Calculated properties

According to r2SCAN, sodium interstitial at the Si-core 30-degree Shockley partial in silicon carbide [F-43m] (Burgers vector 1/6⟨112⟩, line along ⟨110⟩, glide plane (111), core structure: glide set, with its core atoms paired along the line, one defect per 12.3 Å of line) (remark: this method missed its lab check in Si) has a dislocation binding energy for a Fermi level 0.49 eV above the valence band maximum, positive if attractive of 3.94 eV and a dislocation binding energy for a Fermi level 1.72 eV above the valence band maximum, positive if attractive of 3.94 eV.